Calculated properties

When a neutral magnesium-on-indium antisite defect in Mg7In2 intermetallic (P-31m) (In-rich limit, 27-atom supercell) is calculated with r2SCAN-L (remark: doubtful: it includes the strain energy of another functional's geometry), the ΔE_f is 0.1 eV.
When a film, in (110) orientation, of Ba3Ag5 intermetallic (thickness of about 9 Å, with substitution of the outermost Ba by Sr) is calculated with AM05, the electronic density of states near the Fermi level (within about 0.2 eV) is 0.486 states/eV per atom.
We ran DFT (PBEsol) on a neutral fluorine interstitial in silver fluoride (P63/mmc) (F-rich limit, 36-atom supercell) and found that its ΔE_f is -0.5 eV.
When a (110) slab of Ca2AuGa intermetallic (P4/mmm) (10.1 Å slab) is calculated with DFT-LDA, the electronic density of states near the Fermi level (within about 0.2 eV) is 0.620 states/eV per atom.
When SrLaPd2As2 (Imm2) is calculated with vdW-DF, the electronic density of states near the Fermi level (within about 0.4 eV) is 0.365 states/eV per atom.
We ran HSE06 hybrid DFT on a (11-20) slab of FrLuS2 (francium lutetium sulfide) (P63/mmc) (7.9 Å slab) and found that its calculated direct band gap is 3.143 eV.
We ran DFT (PBEsol) on Sn substituting for Mg in MgRuIrGe (F-43m) (1 in 8) (remark: doubtful) and found that its energy of substitution is 0.3 eV.
We ran HSE06 hybrid DFT on Al3B2P5 (R3m) and found that its calculated largest eigenvalue gap in the neighborhood of the Fermi level is 1.619 eV and its calculated electronic gap between occupied and empty levels is 1.619 eV.
When a two-dimensional crystal of WMo4Se10 (tungsten molybdenum selenide) (Cm) (thickness 1 layer) is calculated with rVV10, the CBM effective mass is 0.54 m_0.
We ran DFT (PBEsol) on a substitutional gallium impurity at the aluminum site (6-fold site) in Ti6Al7 intermetallic (R-3m) (1/28 substitution) and found that its electronic density of states near the Fermi level (within about 0.4 eV) is 0.652 states/eV per atom.
When the (010) surface of Sc2SbBi (Pbcm) (3.6 Å film) is calculated with HSE06 hybrid DFT, the calculated direct band gap is 1.002 eV.
When a neutral niobium-on-rhodium antisite defect in ScNbRuRh intermetallic (F-43m) (supercell size: 32 atoms, reference: pure elements) is calculated with DFT (PBEsol), the ΔE_f is 0.8 eV.
We ran DFT-LDA on a film, in (0001) orientation, of Ag3Ga2 intermetallic (film thickness ~11 Å) and found that its electronic density of states near the Fermi level (within about 0.2 eV) is 0.272 states/eV per atom.
When the (100) surface of PdPb2 (I4/mcm) (6.9 Å film) is calculated with DFT (PBEsol), the work function φ is 3.6 eV.
We ran r2SCAN+rVV10 on a (110) slab of BaScAgS2Se (Cmcm) (11.5 Å slab) and found that its calculated energy gap is 1.7 eV.
When a (100) slab of TaW5 intermetallic (C2/m) (14.3 Å slab) is calculated with BEEF-vdW, the work function φ is 4.4 eV.
We ran HSE06 hybrid DFT on a neutral Zr vacancy (next to 3 Ni, 6 Si and 5 Zr) in Zr4NiSi4 (C2/m) (27-atom cell) (remark: doubtful: the average over energy may be far from the value at the Fermi level itself, and can even change the other way) and found that its electronic density of states near the Fermi level (within about 0.4 eV) is 0.359 states/eV per atom.
We ran DFT (PBEsol) on a neutral tantalum-on-rhodium antisite defect in Ta3V3Rh2 intermetallic (R32) (supercell size: 32 atoms, reference: pure elements) and found that its ΔE_f is 1.6 eV.
We ran PET-MAD-S 1.6 (machine-learned potential) on a substitutional palladium impurity at the germanium site in hexagonal GST-147 (1/4 substitution) (remark: doubtful: it includes the strain energy of another functional's geometry) and found that its energy of substitution is -0.1 eV.
We ran DFT (PBEsol) on a neutral zinc-on-cadmium antisite defect (4-fold site) in Cd3ZnSn2O8 (cadmium zinc tin oxide) (Imm2) (supercell size: 28 atoms, reference: pure elements) and found that its ΔE_f is -0.5 eV.
We ran DFT-LDA on Mg2Pd5PtB (magnesium palladium platinum boride) (I4mm) (remark: doubtful: it includes the strain energy of another functional's geometry) and found that its E_mix (ref. Mg2Pt6B and Mg2Pd6B, both Fm-3m) is -7.986 meV/atom.
When Ca3ZnAl3Sn2 intermetallic (P-62m) is calculated with DFT (PBEsol), the formation energy from the elements is -0.4 eV/atom.
When FrAlPo2 (C2/c) is calculated with DFT (PBEsol), the minimum optical phonon frequency ω_min at the Γ point (imaginary modes negative) is 19.97 cm-1, the mean electronic dielectric constant ε_∞ is 6.409 and the n_avg (long-wavelength limit, mean over directions) is 2.532.
We ran r2SCAN meta-GGA on a film, in (10-10) orientation, of Y2RhGa3 intermetallic (thickness: approx. 14 Å, indexing: ordered cell) and found that its work function φ is 3.0 eV.
When a (001) slab of orthorhombic platinum silicide (Pnma) (8.9 Å slab) is calculated with DFT (PBEsol), the work function φ is 4.9 eV. As measured, PtSi (Pnma) has a work function of 4.97 eV.
We ran r2SCAN meta-GGA on N substituting for O (site 1 of 3) in FeSeO4 (Pmn21) (12.5% N) (remark: not the ground state) and found that its lattice parameter a is 5.957 Å, its lattice constant b is 5.042 Å, its c is 4.726 Å, its average distance from the dopant site to its nearest neighbor is 1.641 Å and its relative change in mean atomic volume is -1.334 %.
When Al substituting for Ga in Y2Ir3GaSi4 (P-4m2) (1 in 4) is calculated with DFT-LDA (remark: doubtful: it includes the strain energy of another functional's geometry), the energy of substitution is -0.5 eV.
We ran DFT-LDA on a substitutional indium impurity at the aluminum site in Cr3Si-type Mo3Al (1/8 substitution) (remark: doubtful: it includes the strain energy of another functional's geometry) and found that its energy of substitution is 1.6 eV.
When CdHg2Zn3Te6 (P31m) is calculated with MACE-MPA-0 (machine-learned potential), the Hill shear modulus is 16.04 GPa, the modulus of elasticity (Hill average) is 42.36 GPa, the maximum zone-centre vibrational frequency of the computational cell is 155.2 cm-1, the E_mix (ref. CdZnTe2 and HgZnTe2, both P3m1) is 0.135 meV/atom, the ν_VRH is 0.321 and the longitudinal wave velocity of the polycrystalline aggregate is 3.146 km/s.
We ran r2SCAN meta-GGA on a neutral zinc-on-arsenic antisite defect (next to 1 Hf, 2 La and 3 Zn) in LaZnHfAs3 (lanthanum zinc hafnium arsenide) (P21/m) (24-atom simulation cell) and found that its mean radial displacement of the defect's first coordination shell (positive outward) is -0.004 Å and its largest displacement of a host atom is 0.150 Å.
When a substitutional copper impurity at the magnesium site in spinel Mg2VO4 (1/8 substitution) is calculated with HSE06 hybrid DFT (remark: doubtful), the net magnetic moment of the simulation cell (spin only) is 3 Bohr magnetons and the maximum site-projected spin moment is 0.948 Bohr magnetons.
We ran r2SCAN+rVV10 on a substitutional gallium impurity at the magnesium site in Ca2MgAg4Al3 intermetallic (P-4m2) (1/4 substitution) (remark: doubtful) and found that its energy of substitution is -0.1 eV.